Li2PbGeS3Se [Cmm2, #35], Cm order with 44% unlike pairs by DFT (PBEsol) (remark: doubtful: it relaxed to a cell whose proportions differ from the given one's by over 8%) => formation energy per atom -0.81 eV atom⁻¹
InMn4NiSe8 [F-43m, #216] by PET-OMat-S (machine-learned potential) => formation energy per atom -0.44 eV atom⁻¹
MgCd2Hg2Se5 [C2, #5] by DFT (r2SCAN) => formation energy per atom -0.68 eV atom⁻¹
Au2Ag2Sn3 [Amm2, #38] by DFT (LDA) (remark: doubtful: it includes the strain energy of another functional's geometry) => formation energy per atom 0.00 eV atom⁻¹
L21 UNi2In by DFT (PBEsol) => formation energy per atom -0.05 eV atom⁻¹
Nb2Cr3 [I4/mmm, #139] by RPA@r²SCAN => formation energy per atom 0.06 eV atom⁻¹
PbCdSn2Se4 [I4/mmm, #139] by DFT (PBEsol) => formation energy per atom -0.46 eV atom⁻¹
NbPdAg [I4mm, #107] by DFT (PBEsol) => formation energy per atom -0.03 eV atom⁻¹
In7P2As3Sb2 [Cm, #8] by PET-OMat-S (machine-learned potential) => formation energy per atom -0.18 eV atom⁻¹
Sc4PdPt3 [R-3m, #166] by DFT (PBEsol) => formation energy per atom -1.14 eV atom⁻¹
SrAuCdGe2 [I-4m2] by DFT (r2SCAN) => formation energy per atom -0.46 eV atom⁻¹
AgCu5Sn2 [Pmm2] by hybrid DFT (HSE06) (remark: doubtful: it includes the strain energy of another functional's geometry) => formation energy per atom -0.03 eV atom⁻¹